First-principles data

Compound & System & Theory & Remark & Result \\
\hline
the reaction Al(CH3)3* + RuOF4* → Al(CH3)3F* + RuOF3* on Ru(0001) & - & harmonic transition-state theory on r²SCAN+rVV10//rev-vdW-DF2 & the same calculation in rev-vdW-DF2 missed its lab check on barriers; a bond is so stretched that an adsorbate may be little more than its pieces; a pose with a barely broken bond is lower; only an estimate, as no saddle converged & log10 of the reverse rate coefficient in s⁻¹ per surface site at 300 °C, for unit coverages of the reacting species -3.4 \\
incoming H atom adsorbed on Ir(111) with 7.8 CH$_3$ per nm² already on the surface & cell cross-section 1.03 nm^2 & rev-vdW-DF2 & - & shortest interfacial H–Ir bond, adsorbate H to surface Ir 1.59 angstrom \\
bulk SiGe (F-43m) in which Bi substitutes for 6.25% of the Ge (N_Bi = 1.5×10²¹ cm⁻³) & ordered alloy, periodically repeated neutral dopants, lattice constants fixed at the undoped r2SCAN values & DFT (r2SCAN) & not checked against measurements & spin–orbit coupling (SOC) contribution to the Fermi level position above the conduction band bottom for rigid-band filling of the pure host to the same electron density 0.000 eV \\
Cl/Si(001)-(2×1) & reaction Si2H6(g) + Cl* → SiH3* + SiH3Cl(g) (exchange with a surface group; the two bonds swap partners) at a surface Ge atom next to Ge, periodic surface cell, 2.36 nm² & r²SCAN+rVV10 & - & Si–Ge distance for the bond formed in the reaction, in the product 2.39 angstrom \\